First-principles data

Q: What does transition-state theory on r2SCAN+rVV10 give for the reaction Hf(NMe2)4 → Hf(NMe2)3* + NMe2* (Hf(NMe2)4 = tetrakis(dimethylamido)hafnium) at a full inhibitor layer of (dimethylamino)trimethylsilane (bound by SiMe3(NMe2) + H* → SiC3H9* + C2H7N; 2.7 per nm²), less one molecule per cell, on Mo native oxide, modeled as a-MoO3 with 4.1 OH/nm² (1.46 nm² cell, gas at 10 Pa) (remark: not checked against measurements; from a constrained structure, not a true saddle; one patch of a glass that a learned potential made; the product can fall back, so it assumes a further step that takes 1 s; with estimated vibrations)?
A: The log10 of net reaction events per site per second at 150 °C, disregarding competing reactions is -3.8, the log10 of net reaction events per site per second at 250 °C, disregarding competing reactions is -5.1 and the log10 of net reaction events per site per second at 350 °C, disregarding competing reactions is -6.9.

Task: estimate the scalar-relativistic r2SCAN result for a neutral O atom interacting with a neutral Kr atom in vacuum (lowest electronic state found, the interaction energy over the bare nuclei's repulsion) (remark: not checked against measurements).
Answer: screening function of the repulsive pair potential at 2.8 Å -6.29e-06